{"compound": "ordered In₀.₅Al₀.₅As₀.₅Sb₀.₅", "space_group": "Pmm2, No. 25", "system": "+2.4% uniaxial strain along [010], other dimensions held", "method": "r2SCAN meta-GGA", "mean nearest-neighbour (NN) spacing [Å]": 2.637, "distance from arsenic to the closest atom in its first coordination shell [Å]": 2.521, "distance from arsenic to the furthest atom in its first coordination sphere [Å]": 2.689}
{"compound": "InAl₂PAs₂", "space_group": "Immm, No. 71", "system": "on the lattice of GaAl2PAs2", "method": "r2SCAN meta-GGA", "mean nearest-neighbour (NN) spacing [Å]": 2.550, "avg. NN distance at the In site (6 neighbors) [Å]": 2.702}
{"compound": "ordered Hf₁.₅Zr₀.₅CN", "space_group": "P4mm, No. 99", "system": "on the lattice of Hf3TiC2N2", "method": "r2SCAN meta-GGA", "mean nearest-neighbour (NN) spacing [Å]": 2.225, "avg. NN distance at the Zr site (6 neighbors) [Å]": 2.260}
{"compound": "Zr₂VC₃", "space_group": "Immm, No. 71", "system": "on the lattice of Zr2TiC3", "method": "r2SCAN meta-GGA", "mean nearest-neighbour (NN) spacing [Å]": 2.257, "avg. NN distance at the V site (6 neighbors) [Å]": 2.249}
{"compound": "Sr₃LaFe₄C₄", "space_group": "I4mm, No. 107", "system": "on the lattice of Ca3LaFe4C4", "method": "GGA-PBEsol", "mean nearest-neighbour (NN) spacing [Å]": 2.234, "avg. NN distance at the Sr site (13 neighbors) [Å]": 3.130}
{"compound": "Sn4Cd2SeTe5", "space_group": "P3m1", "system": "on the lattice of Sn4Ge2SeTe5", "method": "GGA-PBEsol", "mean nearest-neighbour (NN) spacing [Å]": 3.028, "avg. NN distance at the Cd site (6 neighbors) [Å]": 2.975}
{"compound": "β-dialuminium titanium pentaoxide", "system": "+2.4% uniaxial strain along [010], other dimensions held", "method": "r2SCAN meta-GGA", "mean nearest-neighbour (NN) spacing [Å]": 1.865, "distance from oxygen to the closest atom in its first coordination shell [Å]": 1.845, "distance from oxygen to the furthest atom in its first coordination sphere [Å]": 2.150}
{"compound": "K₂CdZrO₄", "space_group": "I4̄, No. 82", "system": "on the lattice of K2CdTiO4", "method": "r2SCAN meta-GGA", "mean nearest-neighbour (NN) spacing [Å]": 2.152, "avg. NN distance at the Zr site (4 neighbors) [Å]": 1.963}
{"compound": "MgAu₃B", "space_group": "Amm2, No. 38", "system": "on the lattice of MgRh3B", "method": "r2SCAN meta-GGA", "mean nearest-neighbour (NN) spacing [Å]": 2.105, "mean radius of the first coordination shell around the gold site [Å]": 2.073}
{"compound": "L12 CrPd₃", "space_group": "Pm3̄m, No. 221", "system": "+2.25% shear strain between [110] and [001]", "method": "r2SCAN meta-GGA", "remark": "not the ground state", "mean nearest-neighbour (NN) spacing [Å]": 2.730, "distance from chromium to the closest atom in its first coordination shell [Å]": 2.730, "distance from chromium to the furthest atom in its first coordination sphere [Å]": 2.774}
{"compound": "SiAsS", "space_group": "P1̄, No. 2", "system": "+2.4% uniaxial strain along [100], other dimensions held", "method": "HSE06+D3", "mean nearest-neighbour (NN) spacing [Å]": 2.228, "distance from arsenic to the closest atom in its first coordination shell [Å]": 2.392, "distance from arsenic to the furthest atom in its first coordination sphere [Å]": 2.469}
{"compound": "SnFBr", "space_group": "C2/m, No. 12", "system": "at 6 GPa", "method": "rVV10", "remark": "doubtful", "mean nearest-neighbour (NN) spacing [Å]": 2.685, "distance from tin to the closest atom in its first coordination shell [Å]": 2.484, "distance from tin to the furthest atom in its first coordination sphere [Å]": 2.484}
{"compound": "wurtzite magnesium selenide", "system": "+2.4% biaxial strain in the (10-10) plane, other dimensions held", "method": "r2SCAN meta-GGA", "mean nearest-neighbour (NN) spacing [Å]": 2.603, "distance from selenium to the closest atom in its first coordination shell [Å]": 2.603, "distance from selenium to the furthest atom in its first coordination sphere [Å]": 2.623}
{"compound": "YIn₂AlN₄", "space_group": "Pm, No. 6", "system": "on the lattice of YGa2AlN4", "method": "r2SCAN meta-GGA", "mean nearest-neighbour (NN) spacing [Å]": 1.945, "avg. NN distance at the In site (4 neighbors) [Å]": 2.058}
{"compound": "HfO2", "space_group": "Pca21", "system": "+1.2% shear strain between [100] and [010]", "method": "r2SCAN meta-GGA", "mean nearest-neighbour (NN) spacing [Å]": 2.060, "distance from hafnium to the closest atom in its first coordination shell [Å]": 2.028, "distance from hafnium to the furthest atom in its first coordination sphere [Å]": 2.251}
{"compound": "YNiRh", "space_group": "P6̄m2, No. 187", "system": "on the lattice of YNiCu", "method": "GGA-PBEsol", "mean nearest-neighbour (NN) spacing [Å]": 2.546, "avg. NN distance at the Rh site (3 neighbors) [Å]": 2.342}
{"compound": "Zr₃S₂Se₄", "space_group": "R3, No. 146", "system": "+2% uniaxial strain along [0001], other dimensions held", "method": "r²SCAN+D3(BJ)", "mean nearest-neighbour (NN) spacing [Å]": 2.618, "distance from selenium to the closest atom in its first coordination shell [Å]": 2.689, "distance from selenium to the furthest atom in its first coordination sphere [Å]": 2.697}
{"compound": "Cu₂Ag₃", "space_group": "Immm, No. 71", "system": "on the lattice of Au2Ag3", "method": "r2SCAN meta-GGA", "mean nearest-neighbour (NN) spacing [Å]": 2.780, "avg. NN distance at the Cu site (12 neighbors) [Å]": 2.893}
{"compound": "ordered Cd₀.₅Zn₀.₅S₀.₆₂₅Se₀.₃₇₅", "space_group": "P3m1, No. 156", "system": "on the lattice of Mg4Zn4S5Se3", "method": "r2SCAN meta-GGA", "mean nearest-neighbour (NN) spacing [Å]": 2.397, "avg. NN distance at the Cd site (4 neighbors) [Å]": 2.516}
{"compound": "ZrN", "space_group": "P-62m", "system": "on the lattice of ZrO", "method": "r2SCAN meta-GGA", "mean nearest-neighbour (NN) spacing [Å]": 2.209, "avg. NN distance at the N site (5 neighbors) [Å]": 2.241}
{"compound": "Hf₂Ru", "space_group": "I4/mmm, No. 139", "system": "on the lattice of Ti2Ru", "method": "r2SCAN meta-GGA", "mean nearest-neighbour (NN) spacing [Å]": 2.646, "avg. NN distance at the Hf site (14 neighbors) [Å]": 2.892}
{"compound": "CaRuO₄", "space_group": "I4₁/a, No. 88", "system": "+1% biaxial strain in the (001) plane, other dimensions held", "method": "HSE06 hybrid DFT", "mean nearest-neighbour (NN) spacing [Å]": 1.883, "distance from oxygen to the closest atom in its first coordination shell [Å]": 1.762, "distance from oxygen to the furthest atom in its first coordination sphere [Å]": 1.762}
{"compound": "ordered Rb₀.₅K₂.₅P", "space_group": "P3m1, No. 156", "system": "+1.5% biaxial strain in the (0001) plane, other dimensions held", "method": "HSE06 hybrid DFT", "mean nearest-neighbour (NN) spacing [Å]": 3.346, "distance from potassium to the closest atom in its first coordination shell [Å]": 3.292, "distance from potassium to the furthest atom in its first coordination sphere [Å]": 3.798}
{"compound": "Cs₂CdO₂", "space_group": "I4/mmm, No. 139", "system": "on the lattice of Rb2CdO2", "method": "HSE06 hybrid DFT", "mean nearest-neighbour (NN) spacing [Å]": 2.316, "avg. NN distance at the Cs site (5 neighbors) [Å]": 2.958}
{"compound": "HfNbMo₂N₄", "space_group": "P2/m, No. 10", "system": "on the lattice of HfZrMo2N4", "method": "GGA-PBEsol", "mean nearest-neighbour (NN) spacing [Å]": 2.210, "avg. NN distance at the Nb site (6 neighbors) [Å]": 2.233}
{"compound": "Sr₃PdAl₃Ge₂", "space_group": "P6̄2m, No. 189", "system": "on the lattice of Ca3PdAl3Ge2", "method": "r2SCAN meta-GGA", "mean nearest-neighbour (NN) spacing [Å]": 2.803, "avg. NN distance at the Sr site (15 neighbors) [Å]": 3.294}
{"compound": "ordered PbZn₂S₂.₅Se₀.₅", "space_group": "R3m, No. 160", "system": "on the lattice of Hg2Zn4S5Se", "method": "HSE06 hybrid DFT", "mean nearest-neighbour (NN) spacing [Å]": 2.367, "avg. NN distance at the Pb site (4 neighbors) [Å]": 2.727}
{"compound": "W₈Hg", "space_group": "I4/mmm, No. 139", "system": "+3.6% uniaxial strain along [001], other dimensions held", "method": "r2SCAN meta-GGA", "mean nearest-neighbour (NN) spacing [Å]": 2.734, "distance from tungsten to the closest atom in its first coordination shell [Å]": 2.641, "distance from tungsten to the furthest atom in its first coordination sphere [Å]": 3.354}
{"compound": "ordered Ta₀.₅Nb₀.₅Co₂Al₃", "space_group": "I4/mmm, No. 139", "system": "+1% biaxial strain in the (100) plane, other dimensions held", "method": "r2SCAN meta-GGA", "mean nearest-neighbour (NN) spacing [Å]": 2.519, "distance from cobalt to the closest atom in its first coordination shell [Å]": 2.450, "distance from cobalt to the furthest atom in its first coordination sphere [Å]": 2.482}
{"compound": "SnPtS₂Se₂", "space_group": "C2/m, No. 12", "system": "+1.6% uniaxial strain along [001], other dimensions held", "method": "r²SCAN+D3(BJ)", "mean nearest-neighbour (NN) spacing [Å]": 2.484, "distance from sulfur to the closest atom in its first coordination shell [Å]": 2.417, "distance from sulfur to the furthest atom in its first coordination sphere [Å]": 2.589}
{"compound": "Sn₄TiS₄Se₆", "space_group": "P3m1, No. 156", "system": "+2.25% biaxial strain in the (0001) plane, other dimensions held", "method": "r²SCAN+D3(BJ)", "mean nearest-neighbour (NN) spacing [Å]": 2.635, "distance from tin to the closest atom in its first coordination shell [Å]": 2.614, "distance from tin to the furthest atom in its first coordination sphere [Å]": 2.706}
{"compound": "YAuIn", "space_group": "P6̄2m, No. 189", "system": "on the lattice of YPdIn", "method": "r2SCAN meta-GGA", "mean nearest-neighbour (NN) spacing [Å]": 2.886, "mean radius of the first coordination shell around the gold site [Å]": 2.928}